{"formula": "orthorhombic C₄MoSi₃", "sg": "Amm2, No. 38", "case": "at 6 GPa", "xc": "r2SCAN meta-GGA", "lattice parameter a [Å]": 3.037, "cell length b [Å]": 6.308, "c-axis length [Å]": 9.027, "ρ_calc [g/cm³]": 4.383, "average nearest-neighbour interatomic distance [Å]": 1.885, "average of the 4 shortest interatomic distances from the Mo site [Å]": 2.022}
{"formula": "orthorhombic AuSr₄Zn₃", "sg": "Pmm2, No. 25", "xc": "r2SCAN meta-GGA", "volume [A^3/atom]": 30.8}
{"formula": "hexagonal Hf₄MoN₃", "sg": "P6₃/mmc, No. 194", "xc": "LAK", "computed band gap [eV]": 0.00}
{"formula": "orthorhombic CsKS", "sg": "Pnma, No. 62", "xc": "HSE06 hybrid DFT", "remark": "doubtful", "reciprocal of the direction-averaged inverse hole effective mass [m₀]": 1.838}
{"formula": "monoclinic Ba₃MoO₆", "sg": "C2/m, No. 12", "case": "+2.25% shear strain between [100] and [010]", "xc": "HSE06 hybrid DFT", "computed direct band gap [eV]": 3.762, "reciprocal of the direction-averaged inverse hole effective mass [m₀]": 1.752, "strain-induced change in total energy [meV/atom]": 0.157, "tangential stress [GPa]": 0.211}
{"formula": "monoclinic Au₇Ta₅", "sg": "C2/m, No. 12", "case": "on the lattice of V5Au7", "xc": "TM", "density of states within about 0.4 eV of the Fermi energy [states/eV per atom]": 0.685}
{"formula": "Pu2Rh2In", "sg": "P4/mbm", "xc": "HSE06 hybrid DFT", "density of states within about 0.2 eV of the Fermi energy [states/eV per atom]": 0.343, "DOS spin polarization near E_F [%]": -7.22, "largest local spin magnetic moment μ_spin [Bohr magnetons]": 4.681}
{"formula": "HfFe4Zr", "sg": "F-43m", "xc": "DFT-LDA", "net spin moment [μ_B/atom]": 0.65}